| crystal | symmetry | case | functional | remark | binding energy of interstitial Cl to the vacancy (positive if they attract, without zero-point energy) [eV] | binding energy of interstitial Cl to the vacancy (positive if they attract, with zero-point energy from r2SCAN) [eV] |
|---|---|---|---|---|---|---|
| HfC | Fm-3m, No. 225 | Cl at a vacancy trap on the Hf sublattice, Cl next to 5 Hf and 5 C, host C displaced off the lattice sites | r2SCAN+rVV10 on rescaled r2SCAN geometries | not checked against measurements; the lone vacancy reconstructs, with host C displaced off the lattice sites | 6.57 | 6.58 |